Simulation summary

Compound  Symmetry  Case  Functional  Remark  E_f,eff (low T, stoichiometric composition) [eV]
Al3Ni  Pnma  one added atom of aluminum, having replaced one Ni by kick-out, that Ni pushed off its site  PBEsol + dilute-defect thermodynamics  not checked against measurements  2.07